SevenNet-0 (machine-learned potential) run on Ga10InAlP8As4 (Cm) finished: bulk modulus = 69 GPa
DFT (r2SCAN) run on ZnCaSr4 (P4/mmm) finished: bulk modulus = 16 GPa
PET-OMAD-S (machine-learned potential) run on BaMg6AgAu3 (Amm2) finished: bulk modulus = 55 GPa
hybrid DFT (HSE06) run on Rb3TeF (Pm-3m) finished: bulk modulus = 19 GPa
PET-OMat-S (machine-learned potential) run on AcCsTe2 (R-3m) finished: bulk modulus = 22 GPa
DFT (PBEsol) run on Nb7Ti (I4/mmm) finished: bulk modulus = 172 GPa
PET-OMat-S (machine-learned potential) run on Fe2Pd3Ni (C2/m) finished: bulk modulus = 87 GPa
PET-OMat-S (machine-learned potential) run on Ta2TiHfGe2 (I4mm) finished: bulk modulus = 149 GPa
MACE-MPA-0 (machine-learned potential) run on TiZr3Mg4O12 (P-1) finished: bulk modulus = 166 GPa
PET-MAD-S 1.6+D3(BJ) (machine-learned potential) run on Ag2Ba2AsSb (P-6m2) finished: bulk modulus = 48 GPa
DFT (PBEsol) run on Ir3NiMo2Hg2 (I4mm) finished: bulk modulus = 224 GPa
GAM run on CdS (P4_2/mnm) finished: bulk modulus = 45 GPa; vs experiment: CdS (P63mc): bulk modulus 62 GPa
DFT (PBEsol) run on Al6PAs3Sb2 (Pm) finished: bulk modulus = 66 GPa
PET-OMat-S+D3(BJ) (machine-learned potential) run on Zn2SnGeN4 (Pc) finished: bulk modulus = 154 GPa
PET-OMat-S (machine-learned potential) run on Al7Ni4Co3 (P4mm) finished: bulk modulus = 164 GPa
Stillinger-Weber (force field) run on ordered HgSe0.2Te0.8 (I-4) finished: bulk modulus = 44 GPa
PET-OMAD-S (machine-learned potential) run on CaSr2Ba3 (Pm) finished: bulk modulus = 10 GPa
PET-OMat-S+D3(BJ) (machine-learned potential) run on Zn4CdSeTe4 (R3m) finished: bulk modulus = 47 GPa
PET-OMAD-S (machine-learned potential) run on VNbTa2Zr4Ge4 (C2/m) finished: bulk modulus = 141 GPa
PET-MAD-S 1.6 (machine-learned potential) run on V4MoIr5 (P4/mmm) finished: bulk modulus = 254 GPa
MACE-MPA-0 (machine-learned potential) run on Zr6HfSc (Amm2) finished: bulk modulus = 92 GPa
DFT (PBEsol) run on BiIn2Ni2 (P3m1) finished: bulk modulus = 87 GPa
hybrid DFT (HSE06) run on FeNb3Zr2 (R-3m) finished: bulk modulus = 161 GPa
DFT (PBEsol) run on Cu7Al6 (R-3m) finished: bulk modulus = 129 GPa